Computed values

compound & case & functional & remark & result \\
\hline
low quartz (silicon(IV) oxide) & magnesium-phosphorus pair (Mg$_\text{Si}$–P$_\text{Si}$), charge -1, atom: Mg with 4 O at 1.86 to 1.97 Å, part of the defect & r2SCAN ΔSCF & such values missed their lab check, which had only other elements; the frozen core may make Mg's shifts 10 to 20% too large & Mg 2p XPS chemical shift vs. Mg on the Si site (q = -2) 1.29 eV; initial-state component of the Mg 2p XPS chemical shift, referenced to magnesium substituting for silicon in the -2 charge state 1.25 eV; final-state contribution to the Mg 2p core-level shift relative to Mg on the Si site in charge state -2 0.04 eV \\
tantalum cluster (n = 4) on a graphene support & unreacted with the surface & rev-vdW-DF2 & the same calculation in r2SCAN+rVV10 missed its lab check & energy of the heaped or upright form less the flat-lying form -1.04 eV \\
SnO$_{2}$ (P42/mnm) doped on the O site at an atomic ratio H/(H + O) = 1.56% (8.6×10²⁰ cm⁻³) & periodic array of neutral dopants, at the undoped r2SCAN lattice, no spin-orbit coupling & TASK on r2SCAN geometries & not checked against measurements & penetration of the Fermi level into the rigid conduction band of the undoped host filled with as many electrons 1.036 eV; electronic density of states at E$_{F}$ from the undoped band structure, rigidly filled with the same number of conduction electrons 1.5e+21 per eV per cm³ \\
AlN (wurtzite), Sb content 16.7% of cation sites & stress-free, one quasi-random Al40Sb8N48 cell, lowest unconstrained path found for polarization reversal in 48 formula units & r2SCAN+rVV10 & the saddle is unconfirmed & transition-state volume per cation 22.98 Å³; c/a at the transition state 1.673; theoretical E$_{g}$ (at the transition state) 0.79 eV \\